Simulation summary

GW (G₀W₀@HSE06) predicts that KCdCl<sub>2</sub>Br in P4/mmm, no. 123 has a calculated smallest direct gap of 4.712 eV.
PBEsol0 predicts that Li<sub>2</sub>AgF<sub>3</sub> in P-3m1, no. 164 has a calculated smallest direct gap of 5.040 eV.